We ran r²SCAN on intermetallic Cr₃Fe (P2/m) and found that its field gradient Vzz (Fe) is -0.52 ×10²¹ V/m² and its field gradient's asymmetry (Fe) is 0.43.